CuAlS₂ (space group P4̄m2, no. 115), (1 0 0) slab, against: water
functional: HSE06, with the vacuum from r2SCAN+rVV10
ionisation energy by HSE06: 6.08 eV
electron affinity by HSE06: 3.15 eV